r²SCAN run on Y5Co5Al (space group Cmcm) finished: smallest cobalt–cobalt separation d_min = 2.24 Å, first-neighbor distance r(Co–Al) = 2.52 Å, first-neighbor distance r(Y–Co) = 2.87 Å